DFT results

AlP (F-43m) at a substitutional Si doping level of 7.6×10²⁰ cm⁻³ (P-site dopant fraction x = 3.12%), periodic array of neutral dopants, at the undoped r2SCAN lattice, site symmetry -43m / r²SCAN (remark: not checked against measurements; another form is close in energy, and other methods may prefer it) / mean bond distance between the silicon atom and its first neighbours 2.423 Å / Si displacement from the substitutional site 0.00 Å / net magnetisation per impurity atom 0.86 Bohr magnetons / average nearest-neighbor distance of the replaced atom in the undoped crystal 2.372 Å / mean normal strain (εxx + εyy + εzz)/3 on freeing the cell 0.154 % / dopant lattice expansion coefficient β = (Δa/a)/N 2.02 Å^3
substitutionally Si-doped InAlP2 (P-4m2, 1.56% of P sites, 3.4×10²⁰ cm⁻³), ordered alloy, periodic array of neutral dopants, at the undoped r2SCAN lattice, site symmetry mm2 / r²SCAN (remark: not checked against measurements) / mean bond distance between the silicon atom and its first neighbours 2.510 Å / shortest distance from Si to an atom in its first coordination shell 2.420 Å / longest bond distance from Si to its first coordination shell 2.599 Å / Si displacement from the substitutional site 0.10 Å / net magnetisation per impurity atom 0.98 Bohr magnetons / average nearest-neighbor distance of the replaced atom in the undoped crystal 2.463 Å